solid Al(C2H6Te)Br3 (C2H6Te has SMILES C[Te]C), molecular crystal, space group Pbcm, 4 formula units per primitive cell by rev-vdW-DF2 => density 3.020 g/cm³, shortest lattice constant 6.565 Å, middle lattice constant 10.612 Å, longest lattice constant 13.397 Å, lowest optical phonon wavenumber at Γ 11 cm-1
wurtzite GaN co-doped with Zn (16.7% of cation sites) and Hf (16.7% of cation sites), zero pressure, one Ga32Zn8Hf8N48 SQS by r2SCAN+rVV10 => density 7.006 g/cm³, effective polar phonon frequency (perpendicular to c) 520 cm-1, effective polar phonon frequency (along c) 449 cm-1
NiSi2 in Fm-3m, randomly placed Ni atoms on Si sites, 5.8 per 100 lattice sites, or 9% of the Si sites by DFT (PBEsol) => density 5.20 g/cm³, volume change from the perfect crystal with as many sites (uncertain by 0.5 points or more) -2.1 %
Y,Nb-codoped polar orthorhombic ZrO2 (Pca2₁) with 6.25% Y and 6.25% Nb on the cation sites, (001) thin film under 0% biaxial strain, one quasirandom Zr28Y2Nb2O64 supercell by r2SCAN+rVV10 => density 6.009 g/cm³, effective polar phonon frequency 299 cm-1
polar o-Hf0.5Zr0.5O2 with 6.25% of the cations replaced by Sr and 3.12% of the O sites left vacant as compensation, (001) thin film under 0% biaxial strain, one quasirandom Hf15Zr15Sr2O62 supercell by r2SCAN+rVV10 => density 7.952 g/cm³, effective polar phonon frequency 297 cm-1
wurtzite-structure Al0.67Sc0.33N with 8.33% of its cation sites occupied by B, (0001) thin film under +1% biaxial strain, one quasirandom Al28Sc16B4N48 supercell by r2SCAN+rVV10 => density 3.355 g/cm³, effective polar phonon frequency (perpendicular to c) 597 cm-1, effective polar phonon frequency (along c) 416 cm-1
wurtzite Zn0.67Mg0.33O with hafnium substituted on 2.08% of cation sites and a compensating cation-vacancy concentration of 2.08% of cation sites, zero pressure, one Zn30Mg16HfO48 SQS by r2SCAN+rVV10 => density 4.864 g/cm³, effective polar phonon frequency (perpendicular to c) 437 cm-1, effective polar phonon frequency (along c) 355 cm-1
monoclinic (P21/c) Hf0.5Zr0.5O2 with Sr on 3.12% of the cation sites and compensating vacancies on 1.56% of the O sites, clamped to the polar phase's (111) plane at -1% biaxial strain, in its own lowest orientation, one quasi-random Zr16Hf15SrO63 cell by r2SCAN+rVV10 (remark: the monoclinic phase is strongly distorted) => density 7.765 g/cm³, effective polar phonon frequency 273 cm-1
charge-compensated Ca-doped tetragonal ZrO2 (P42/nmc) with Ca on 3.12% of cation sites and vacancies on 1.56% of O sites, epitaxially strained to the (111) plane of the polar phase at -1% biaxial strain, in its own lowest-energy orientation, single Zr31CaO63 SQS by r2SCAN+rVV10 => density 5.999 g/cm³, effective polar phonon frequency 211 cm-1
amorphous-phase Ru46W28N26, spin-restricted by PBEsol on rescaled r2SCAN cells (remark: not checked against measurements; a learned potential made the glass) => density 13.21 g/cm³
monoclinic (P21/c) Hf0.5Zr0.5O2 with Al on 6.25% of the cation sites and compensating vacancies on 1.56% of the O sites, clamped to the polar phase's (001) plane at +3% biaxial strain, in its own lowest orientation, one quasi-random Hf15Zr15Al2O63 cell by r2SCAN+rVV10 => density 7.578 g/cm³, effective polar phonon frequency 340 cm-1
wurtzite-structure AlN with 25% of its cation sites occupied by Gd, zero pressure, one Al36Gd12N48 SQS by r2SCAN+rVV10 => density 5.053 g/cm³, effective polar phonon frequency (perpendicular to c) 553 cm-1, effective polar phonon frequency (along c) 478 cm-1
TaN in P-6m2, Si randomly substituted for Ta, 2.9 defects per 100 lattice sites, i.e. 6% of the Ta sublattice by DFT (PBEsol) => density 14.6 g/cm³, volume change from the perfect crystal with as many sites (uncertain by 0.5 points or more) -0.5 %
CoSi2 in Fm-3m, randomly placed interstitial H atoms, 5.8 per 100 lattice sites by DFT (PBEsol) => density 5.05 g/cm³, volume change from the perfect crystal with as many sites (uncertain by 0.5 points or more) 1.0 %
wurtzite AlN with Zn on 8.33% of the cation sites and O on 8.33% of the anion sites, stress-free, one quasi-random Al44Zn4N44O4 cell by r2SCAN+rVV10 => density 3.518 g/cm³, effective polar phonon frequency (perpendicular to c) 646 cm-1, effective polar phonon frequency (along c) 596 cm-1
solid Sn2(NEt2)2(Me)4Cl2, crystalline molecular solid, C2/c symmetry, primitive-cell Z = 4 by rev-vdW-DF2 => density 1.790 g/cm³, lattice constant along the unique axis 10.167 Å
solid Ta(C9H20N3)(NMe2)4 (C9H20N3 has SMILES CCN=C([N-]C(C)(C)C)N(C)C), molecular crystal, space group P21/c, 4 formula units per primitive cell by rev-vdW-DF2 => density 1.523 g/cm³, lattice constant along the unique axis 14.410 Å, lowest optical phonon wavenumber at Γ 18 cm-1
solid Ru(C5H6ClO2)3 (C5H6ClO2 has SMILES CC(=O)C(Cl)=C(C)[O-]), hypothetical C2/c molecular crystal with 2 formula units in the primitive cell, packing taken from the Fe analog by rev-vdW-DF2 => density 1.823 g/cm³, lattice constant along the unique axis 9.293 Å
solid C4H11ClSi (SMILES C[Si](C)(C)CCl), molecular crystal, space group Pna21, 4 formula units per primitive cell by rev-vdW-DF2 => density 1.142 g/cm³, shortest lattice constant 6.285 Å, middle lattice constant 8.301 Å, longest lattice constant 13.674 Å, lowest optical phonon wavenumber at Γ 31 cm-1
wurtzite-structure Al0.67Sc0.33N with 8.33% of its cation sites occupied by Ga, (0001) thin film under +3% biaxial strain, one quasirandom Al28Sc16Ga4N48 supercell by r2SCAN+rVV10 => density 3.565 g/cm³, effective polar phonon frequency (perpendicular to c) 574 cm-1, effective polar phonon frequency (along c) 422 cm-1
GaN in the wurtzite structure with 4.17% of its cations and 4.17% of its nitrogen atoms removed to form compensating vacancies, Ga46N46 cell at its equilibrium lattice parameters by r2SCAN+rVV10 => density 5.826 g/cm³, effective polar phonon frequency (perpendicular to c) 544 cm-1, effective polar phonon frequency (along c) 465 cm-1
solid Al2(OSiMe3)2H4, molecular crystal, space group C2/c, 2 formula units per primitive cell by rev-vdW-DF2 => density 1.113 g/cm³, lattice constant along the unique axis 7.618 Å
monoclinic Hf0.5Zr0.5O2, space group P21/c, doped with gadolinium (6.25% of cation sites) and containing 1.56% compensating oxygen vacancies, epitaxially strained to the (001) plane of the polar phase at -2% biaxial strain, in its own lowest-energy orientation, single Hf15Zr15Gd2O63 SQS by r2SCAN+rVV10 => density 8.151 g/cm³, effective polar phonon frequency 360 cm-1
Al3Nb in I4/mmm, Al randomly substituted for Nb, D0₂₂ structure, 12.0 defects per 100 lattice sites, i.e. 48% of the Nb sublattice by DFT (PBEsol) (remark: a cell changed shape, which a film might not allow) => density 3.68 g/cm³, volume change from the perfect crystal with as many sites (uncertain by 0.5 points or more) 2.3 %
polar orthorhombic (space group No. 29) HfO2 co-substituted with Gd (6.25% of cation sites) and Ce (3.12% of cation sites) plus compensating O-site vacancies (1.56% of O sites), zero pressure, one Hf29Gd2CeO63 SQS by r2SCAN+rVV10 => density 10.195 g/cm³, effective polar phonon frequency 298 cm-1
IrSi in Pnma, randomly placed Si vacancies, 6.0 per 100 lattice sites, or 12% of the Si sites by DFT (PBEsol) (remark: a cell changed shape, which a film might not allow) => density 13.5 g/cm³, volume change from the perfect crystal with as many sites (uncertain by 0.5 points or more) -5.1 %
amorphous phase of Ru80B20, liquid-quenched by DFT (PBEsol) (remark: a learned potential made the glass) => density 11.3 g/cm³
solid Pd(C8H5F3NO)2 (C8H5F3NO has SMILES [O-]C(=Cc1ccccn1)C(F)(F)F), crystalline molecular solid, P-1 symmetry, primitive-cell Z = 2 by rev-vdW-DF2 => density 2.047 g/cm³
Al,Nb-codoped polar orthorhombic HfO2 (Pca2₁) with 3.12% Al and 3.12% Nb on the cation sites, zero pressure, one Hf30AlNbO64 SQS by r2SCAN+rVV10 => density 10.248 g/cm³, effective polar phonon frequency 307 cm-1
monoclinic ZrO2, space group P21/c, doped with bismuth (18.8% of cation sites) and containing 4.69% compensating oxygen vacancies, zero pressure, one Zr26Bi6O61 SQS by r2SCAN+rVV10 => density 6.549 g/cm³, effective polar phonon frequency 316 cm-1
wurtzite GaN with Lu on 33.3% of the cation sites, (0001) film at -3% biaxial strain, one quasi-random Ga32Lu16N48 cell by r2SCAN+rVV10 => density 7.918 g/cm³, effective polar phonon frequency (perpendicular to c) 534 cm-1, effective polar phonon frequency (along c) 489 cm-1
La,Si-codoped m-Hf0.5Zr0.5O2 (P21/c), 6.25% La and 3.12% Si per cation site, compensating V_O on 1.56% of O sites, zero pressure, one Zr15Hf14La2SiO63 SQS by r2SCAN+rVV10 => density 7.579 g/cm³, effective polar phonon frequency 320 cm-1